Calculated properties

Formula & Case & Functional & Remark & Result \\
\hline
near-interface carbon interstitial in SiO₂/4H-SiC(112̄0) & 2.2 Å from interface 1 in the amorphous SiO₂ layer, with 1 O and 1 Si nearest neighbors at charge +2 versus 1 O and 2 Si at charge -2 & TASK & one site in one model; includes a wider rearrangement of the stack; the defect moves or rebonds away from this site; the same calculation in HSE06 missed its lab check & effective correlation energy U (charge +1) 0.98 eV \\
self-trapped-hole peroxide state (q = +2) in amorphous InGaZnO₄ quenched at 3 K/ps & within a few Å of an O site at E_V, initially d(O–Zn) = 1.86 Å and d(O–In) = 2.03, 2.10 Å & HSE06 (relaxed in HSE06) & a learned potential made the glass; not checked against measurements, and a related check on crystals missed; one site in one model & effective correlation energy U -1.11 eV \\
interstitial H defect in the near-interface region of model 2 of the SiO₂/Si(001) stack & site in a-SiO₂ at 5.3 Å from interface no. 1, bound to 1 O in the +1 state and to 1 Si in the -1 state & hybrid DFT (HSE06) & one site in one model; its depth differs with its charge; this method missed its lab check & effective correlation energy U (charge 0) -1.04 eV \\